Simulation summary

Q: What does PBE give for orthorhombic In3La2Sn3 (space group #47)?
A: The crystallographic density D_x is 7.32 g cm⁻³, the energy relative to competing phases is -23 meV atom⁻¹, the cohesive energy of the solid is 3.67 eV atom⁻¹ and the Fermi-level density of states is 0.54 per eV per atom.

Q: What does PBE give for Li4OBr2 (space group I4/mmm)?
A: The crystallographic density D_x is 3.13 g cm⁻³ and the cohesive energy of the solid is 3.43 eV atom⁻¹.